Simulation summary

Mg3Zn2O5 [R-3m], at 2 GPa / PBE / unit cell dimension a: 3.017 Å / cell length c: 36.95 Å / D_calc: 4.850 g/cm^3 / mean distance to the closest neighbouring atom: 2.125 Å / min. O–1NN distance: 2.107 Å / maximum first-shell O–neighbour separation r_max: 2.160 Å
orthorhombic LiIrAu [Imma, no. 74], -1.2% uniaxial strain parallel to [100] / PBEsol / unit cell dimension a: 4.816 Å / lattice constant b: 5.441 Å / cell length c: 7.831 Å / D_calc: 12.82 g/cm^3 / mean distance to the closest neighbouring atom: 2.661 Å / min. Ir–1NN distance: 2.408 Å
orthorhombic WMoN₂ [Pmc2₁, no. 26] / r²SCAN / unit cell dimension a: 2.853 Å / lattice constant b: 5.014 Å / cell length c: 5.658 Å / D_calc: 12.63 g/cm^3 / mean distance to the closest neighbouring atom: 2.160 Å / min. Mo–1NN distance: 2.188 Å
monoclinic CoNi₃Si₄ [Pm, no. 6], (010) biaxial strain, ε = +4.5% / PBE / unit cell dimension a: 5.460 Å / lattice constant b: 3.001 Å / cell length c: 5.985 Å / D_calc: 5.881 g/cm^3 / mean distance to the closest neighbouring atom: 2.312 Å / min. Ni–1NN distance: 2.307 Å